First-principles data

Cs4TlBi3 in Pmm2 by PBEsol → average volume per atom 50 Å3/atom
Hf$_{2}$SiGeO$_{8}$ in Pmma, orthorhombic by r2SCAN → average volume per atom 10 Å3/atom
AuNaSe in Cmme, orthorhombic by MACE-MPA-0 (machine-learned potential) → average volume per atom 27 Å3/atom
Sn$_{2}$Pb$_{4}$S$_{3}$Se$_{3}$ in Cm, monoclinic, -1% (100) biaxial strain by PBEsol → average volume per atom 26 Å3/atom
MnCuRbTe$_{2}$ in I-4m2, tetragonal by PBEsol → average volume per atom 28 Å3/atom
BiSb$_{3}$As$_{4}$S$_{4}$ in Cm, monoclinic by rev-vdW-DF2 → average volume per atom 25 Å3/atom
CsSbTe2 in R3m by vdW-DF2 → average volume per atom 45 Å3/atom
CaP$_{2}$GeO$_{6}$ in R-3, rhombohedral by HSE06 (remark: doubtful: the cell's symmetry or starting geometry may have kept it from a lower structure) → average volume per atom 14 Å3/atom